Calculated properties

Formula, Symmetry, Theory, Calculated electronic band gap [eV], experiment
wurtzite GaAs, P63mc, HSE06, 1.44, "GaAs (zincblende, F-43m): band gap = 1.42 eV (298 K)"
BiSb2Se2, "C2/m, no. 12", HSE06, 0.36, -
Cs2AuSn, "I-42m, no. 121", HSE06, 1.04, -
TlNbO4, P2/c, HSE06, 3.56, -
TlLaCd2S4, "R-3m, no. 166", HSE06, 1.86, -
Fe2ZrSn, "Fm-3m, no. 225", PBE, 0.00, -
CaSnSe2, R-3m, DD-RSH-CAM with spin-orbit coupling, 1.47, -
K2RhF6, "P-3m1, no. 164", HSE06, 2.25, -
RbBaGaThTe5, "Cmc2_1, no. 36", HSE06, 1.26, -
KGaO2, "P2_12_12_1, no. 19", PBEsol, 3.18, -
HgTlSi5As3, "P3m1, no. 156", HSE06, 0.15, -
ScAuAl, "P-62m, no. 189", r2SCAN, 0.00, -
YPt2Be2, "I4/mmm, no. 139", r2SCAN, 0.00, -
RbLi2F3, Cmc21, DD-r2SCANH with spin-orbit coupling, 13.06, -
W3MoS4I4, "R3m, no. 160", r2SCAN, 1.22, -
EuRhO3, Pnma, r2SCAN, 0.10, -